Mn3Ca2O8 (C2/m, #12) was studied in r²SCAN+U, where its effective valence band density of states (300 K) equals 3.5e+20 cm⁻³, its VB1–VB2 splitting in the spin channel of the VBM equals 0.04 eV and its energy distance to the opposite-spin VBM equals 0.33 eV.

Within DFT (r2SCAN), IrF3 (R-3c, #167) is found to have an effective mass of electrons in the (001) plane of 3.4 mₑ and an electron effective mass along c of 4.0 mₑ.

Within DFT (r2SCAN), RuFr3H7 (Fmm2, #42) is found to have a first-neighbor distance r(Ru–H) of 1.64 Å and a first-neighbor distance r(Fr–H) of 2.97 Å.

Within DFT (r2SCAN), NbIr6Zn5 (Cmmm) is found to have a number of 4d electrons per niobium atom in filled states of 4.1, a centroid of the occupied Nb 4d PDOS (EF = 0) of -3.82 eV, a number of 5d electrons per iridium atom in filled states of 8.3, a centroid of the occupied Ir 5d PDOS (EF = 0) of -2.71 eV, a number of 3d electrons per zinc atom in filled states of 10 and a centroid of the occupied Zn 3d PDOS (EF = 0) of -6.99 eV.

Within DFT (r2SCAN), CoZrAs2 (P4/nmm, #129) is found to have a PDOS(EF) of zirconium 4d orbitals per eV per atom of Zr of 0.34, a PDOS(EF) of cobalt 3d orbitals per eV per atom of Co of 0.38, a PDOS(EF) of arsenic 4s orbitals per eV per atom of As of 0.025 and a PDOS(EF) of arsenic 4p orbitals per eV per atom of As of 0.17.

GaVHfN (P-3m1, #164) was studied in DFT (r2SCAN), where its average Bader volume per Hf atom equals 13.6 Å³, its average Bader volume per V atom equals 9.9 Å³, its average Bader volume per Ga atom equals 20.5 Å³ and its average Bader volume per N atom equals 10.9 Å³.

Within r²SCAN+U+rVV10, VGa2Br8 (C2/m, #12) is found to have a bulk-to-shear modulus ratio of 1.93, a longitudinal wave velocity of 2.20 km/s, a transverse sound velocity of 1.22 km/s, a Debye sound velocity vD of 1.35 km/s, a Debye temp. of 129 K and a minimum lattice contribution to the thermal conductivity of 0.27 W/(m·K).

ZnCu4Ca (F-43m, #216) was studied in DFT (r2SCAN), where its unscreened Drude plasma frequency ħω_p equals 5.43 eV, its lowest plasmon energy ħω_pl equals 9.72 eV, its −ε′/ε″ (633 nm) equals 0.37, its αs (opaque sample) equals 33 %, its T_vis of a 10 nm film equals 27 % and its average interband ε₂ between 800 and 2500 nm equals 28.

RhPtSr2O6 (C2/m, #12) was studied in r²SCAN shifted to the HSE06 gap, where its n∞ equals 3.37, its high-frequency dielectric constant equals 11.4, its index of refraction n for 589 nm light equals 4.22, its long-wavelength Δn equals 0.486, its double refraction for 589 nm light equals 0.714 and its E_onset (direct absorption, α = 1/μm) equals 1.48 eV.

Within DFT (r2SCAN), LaY11 (P6/mmm) is found to have an average Bader volume per La atom of 41.5 Å³ and an average Bader volume per Y atom of 33.3 Å³.

Within r²SCAN+rVV10, ZnLa6Sb2 (P-62m, #189) is found to have a PDOS(EF) of lanthanum 5d orbitals per eV per atom of La of 0.64, a PDOS(EF) of lanthanum 4f orbitals per eV per atom of La of 0.070, a PDOS(EF) of zinc 3d orbitals per eV per atom of Zn of 0.015, a PDOS(EF) of antimony 5s orbitals per eV per atom of Sb of 0.007 and a PDOS(EF) of antimony 5p orbitals per eV per atom of Sb of 0.15.

AuAg2GeSe4 (I-4, #82) was studied in r²SCAN+rVV10, where its average Bader volume per Ag atom equals 22.8 Å³, its average Bader volume per Au atom equals 26.2 Å³, its average Bader volume per Ge atom equals 16.5 Å³ and its average Bader volume per Se atom equals 28.1 Å³.

K5AgI6 (C2/m) was studied in r²SCAN+rVV10, where its cell volume per atom equals 40 Å³/atom.

Within DFT (r2SCAN), Co2Mo3N (P4132, #213) is found to have an average Bader volume per Mo atom of 13.4 Å³, an average Bader volume per Co atom of 12.3 Å³ and an average Bader volume per N atom of 8.3 Å³.

AcOsSi2 (P21/m) was studied in DFT (r2SCAN), where its number of 6d electrons per actinium atom in filled states equals 2.4, its centroid of the occupied Ac 6d PDOS (EF = 0) equals -3.13 eV, its number of 5f electrons per actinium atom in filled states equals 0.5, its centroid of the occupied Ac 5f PDOS (EF = 0) equals -3.39 eV, its number of 5d electrons per osmium atom in filled states equals 7.1 and its centroid of the occupied Os 5d PDOS (EF = 0) equals -2.73 eV.

Within hybrid DFT (HSE06), ZrNa2TeS2 (C2/m, #12) is found to have a calculated band gap of 1.7 eV.